Computed values

## HfZrSi2 in P21/m
PET-OMat-S (machine-learned potential) results
lowest optical phonon at the zone centre (negative if imaginary): 114.7 cm⁻¹

## Ga3AlAs3Sb in #156
PBE results
lowest optical phonon at the zone centre (negative if imaginary): 40.23 cm⁻¹

## Ga3PAsSb in #44
LDA results
lowest optical phonon at the zone centre (negative if imaginary): 58.75 cm⁻¹

## CdZn4S4Se in #160
PBEsol results
lowest optical phonon at the zone centre (negative if imaginary): 35.46 cm⁻¹

## In2Ga2AlAs5 in #44
PET-OMAD-S (machine-learned potential) results
lowest optical phonon at the zone centre (negative if imaginary): 42.87 cm⁻¹

## LaYSc2O6 in #8
LDA results
lowest optical phonon at the zone centre (negative if imaginary): 72.50 cm⁻¹

## HfTiN2 in #187
PBE results
lowest optical phonon at the zone centre (negative if imaginary): 184.4 cm⁻¹

## Ti2Pt2GeSi in #160
MACE-MPA-0+D3(BJ) (machine-learned potential) results
lowest optical phonon at the zone centre (negative if imaginary): 83.08 cm⁻¹

## TiCoNi2Al2 in #156
SevenNet-0 (machine-learned potential) results
lowest optical phonon at the zone centre (negative if imaginary): 95.19 cm⁻¹

## MgIn2TiN4 in P-6m2
PET-OMat-S (machine-learned potential) results
lowest optical phonon at the zone centre (negative if imaginary): 84.93 cm⁻¹

## SrMgCuSb2 in #156
PET-OMAD-S (machine-learned potential) results
lowest optical phonon at the zone centre (negative if imaginary): 58.24 cm⁻¹

## TiTaW2 in Cmm2
EAM (force field) results
lowest optical phonon at the zone centre (negative if imaginary): 62.33 cm⁻¹

## Pb4CdTe5 in #87
PET-OMAD-S (machine-learned potential) results
lowest optical phonon at the zone centre (negative if imaginary): -32.65 cm⁻¹

## Fe4CoNi2 in #166
PET-OMat-S (machine-learned potential) results
lowest optical phonon at the zone centre (negative if imaginary): 128.9 cm⁻¹

## ZrTiNbN3 in #44
PET-OMAD-S (machine-learned potential) results
lowest optical phonon at the zone centre (negative if imaginary): 132.4 cm⁻¹

## MoReS4 in #6
PBE+D3(BJ) results
lowest optical phonon at the zone centre (negative if imaginary): 133.1 cm⁻¹